First-principles data

SrMg2Pt (No. 160) was studied in DFT-r2SCAN, where its lattice constant a equals 4.631 Å and its lattice constant c equals 17.04 Å. Ta4Cr3C7 (No. 146) was studied in DFT-r2SCAN, where its lattice constant a equals 8.185 Å and its lattice constant c equals 7.562 Å. Au substituting for Ru in Nb6MoRu (I4/mmm) (1 in 4) was studied in DFT-r2SCAN, where its lattice constant a equals 4.583 Å, its lattice constant c equals 13.11 Å, its mean distance from the doped site to its 8 nearest neighbours equals 2.844 Å and its change in volume per atom equals 0.818 %. Within DFT-PBEsol, a Pb dopant on a Cu site in chalcopyrite copper gallium telluride ((001)-oriented, in-plane biaxial strain of +2%, 1 of 8 sites doped) is found to have a lattice constant a of 6.104 Å, a lattice constant c of 12.10 Å, a mean distance from the doped site to its 4 nearest neighbours of 3.034 Å and a change in volume per atom of 3.677 %. YBiO2F2 (No. 115) was studied in DFT-r2SCAN, where its lattice constant a equals 3.887 Å and its lattice constant c equals 5.582 Å. V6PdAl (Pm-3) was studied in DFT-r2SCAN, where its lattice constant a equals 4.776 Å. Pb substituting for Sn in Ta3Sn (P4/mmm) (1 in 8) was studied in DFT-r2SCAN, where its lattice constant a equals 4.447 Å, its lattice constant c equals 3.762 Å, its mean distance from the doped site to its 12 nearest neighbours equals 3.007 Å and its change in volume per atom equals 0.346 %. Within DFT-r2SCAN, a Mn dopant on an Ir site in La2IrPd (No. 225) (1 of 8 replaced) is found to have a lattice constant a of 7.270 Å, a mean distance from the doped site to its 8 nearest neighbours of 3.275 Å and a change in volume per atom of 1.360 %.